* MgV4O10 (P-1): DFT-PBEsol density of states within about 0.4 eV of the Fermi level 0.284 states/eV per atom, spin polarisation near the Fermi level 74.30 %, largest spin moment on one atom 0.688 μB
* ZrNbN2 (P6_3mc), neutral Zr_Nb defect, 32 atoms/cell: DFT-PBEsol density of states within about 0.4 eV of the Fermi level 0.374 states/eV per atom
* YVO3 (Pnma), H_O defect (4-fold site), site fraction 1/24: DFT-PBEsol density of states within about 0.4 eV of the Fermi level 0.454 states/eV per atom, spin polarisation near the Fermi level 94.37 %, net spin moment of the cell 17 μB, largest spin moment on one atom 1.644 μB
* Sr2Ag3Zn4Sn (C222): DFT-HSE06 density of states within about 0.4 eV of the Fermi level 0.390 states/eV per atom